Simulation summary

With DFT-PBEsol, we obtain for Cu2MnSiSSe3 (Cm) a computed bandgap of 0.17 eV.
Calculations on TiSn3SSe7 (P3m1) with HSE06+D3(BJ) yield a computed bandgap of 0.76 eV.
Calculations on Ba2MnO3 (P-3m1) (at 16 GPa) with hybrid DFT (HSE06) (remark: doubtful: two programs disagree under PBEsol) yield a computed bandgap of 1.88 eV.
Calculations on SrLaVO4 (I4mm) with hybrid DFT (HSE06) (remark: doubtful) yield a computed bandgap of 0.87 eV.
With hybrid DFT (HSE06), we obtain for RbZnAs (P6_3/mmc) a computed bandgap of 0.96 eV.
Calculations on IrCo3Ag (R3m) with mBEEF yield a computed bandgap of 0.00 eV.
Calculations on NpNi2Ge2 (P4/mmm) (+1.5% uniaxial strain along [001], other dimensions held) with DFT (LDA) yield a computed bandgap of 0.00 eV.
Calculations on BaRhO6I (P312) (at 15 GPa) with DD-r2SCANH yield a computed bandgap of 4.77 eV.
With rev-vdW-DF2, we obtain for CaPS3 (R-3) (+4.5% uniaxial strain along [1-100]) a computed bandgap of 2.54 eV.
With r2SCAN+D3(BJ)-ATM, we obtain for Hf5ZrGa2O2 (Amm2) a computed bandgap of 0.00 eV.
Calculations on TiNbAlC (P-3m1) with optB88-vdW yield a computed bandgap of 0.00 eV.
With DFT (LDA), we obtain for CsAgS3 (C2/c) (+1% biaxial strain in the (001) plane) a computed bandgap of 1.44 eV.
With DFT-PBEsol, we obtain for IrAlO4 (Cmmm) a computed bandgap of 0.00 eV.
With DFT (r2SCAN), we obtain for Pb2TaO4 (I4/mmm) (on the lattice of Ba2TaO4) a computed bandgap of 0.00 eV.
With DFT (r2SCAN), we obtain for ScHfTaO6 (P-31c) (-1.5% biaxial strain in the (0001) plane) a computed bandgap of 4.09 eV.
With DFT-PBEsol, we obtain for RbLiSnF6 (P312) a computed bandgap of 5.54 eV.